DFT results

PtIBr in R$\bar{3}$
functional: HSE06
computed min. direct gap: 2.26 eV
computed band gap in the presence of spin-orbit coupling: 2.13 eV

Pt$_2$TeCl$_6$ in P$\bar{1}$
functional: HSE06
computed min. direct gap: 2.58 eV